Computed values

r²SCAN gives Ca₅Mg₄Ag in P4/mmm a colour CIELAB (L*) of 80, a colour CIELAB (a*) of 2, a colour CIELAB (b*) of 0.00 and a colour CIELAB (C*) of 2.